CdNb5 (space group Cmmm, No. 65) by r2SCAN meta-GGA → bulk modulus 159 GPa
HfPbS3 (space group R3c, No. 161), (0001) in-plane biaxial strain of -0.8% by DFT-LDA → mean electron effective mass 0.37 m_e
Sc2O (space group P-3m1) by BLYP → formation energy -2.06 eV/atom
YFeSi (space group Pnma) by HSE06 hybrid DFT → density of states within about 0.4 eV of the Fermi level 0.669 states/eV per atom
zinc silicate-V, (100) plane strained biaxially by -3.6%, remaining dimensions unchanged by HSE06 hybrid DFT → calculated band gap 4.64 eV; vs experiment: unstrained Zn2SiO4 (willemite, R-3): band gap 5.4 eV
copper gallium diselenide (space group Ibam, No. 72) by SCAN (remark: doubtful: it includes the strain energy of another functional's geometry) → formation energy -0.38 eV/atom; vs experiment: CuGaSe2 (I-42d): formation enthalpy -316.6 kJ/mol
GaRuZr4 (space group P4/mcc, No. 124) by PET-OMat-S (machine-learned potential) → volume 20.3 Å³/atom
Co2CuNi (space group P4mm, No. 99) by DFT (PBEsol) → net magnetic moment 0.90 μB/atom
BiCa2HfO6 (space group C2/m, No. 12) by DFT (PBEsol) → volume 13.7 Å³/atom
GeHgLi2S2Se2 (space group Fmm2, No. 42), (001) in-plane biaxial strain of -2% by GW (G₀W₀@HSE06) → calculated band gap 2.80 eV
AsBi2CsZn4 (space group P4/mmm, No. 123) by DFT-LDA (remark: doubtful: the cell is unstable against strain in DFT) → elastic constant C11 28.31 GPa, elastic constant C12 58.53 GPa, elastic constant C13 27.27 GPa, elastic constant C33 32.09 GPa, elastic constant C44 13.54 GPa
C4TaW2Zr (space group C2/m, No. 12) by MACE-MPA-0 (machine-learned potential) → volume 11.3 Å³/atom